crystal	case	method	mean distance from B to 2 N neighbours (for the defect's B) [Å]
wurtzite AlN	B<sub>Al</sub>–V<sub>N</sub>, C1 geometry, q = -1	HSE06 at r2SCAN's lattice	1.535